Computed values

Calculations on BaAgAuF6 (space group C2, no. 5) with hybrid DFT (HSE06) yield a calculated E_gap of 1.85 eV.
With DFT (r2SCAN), we obtain for Y2ScCu3 (space group P4/mmm) a nearest-neighbour Sc–Cu distance of 2.80 Å and a nearest-neighbour Y–Cu distance of 2.98 Å.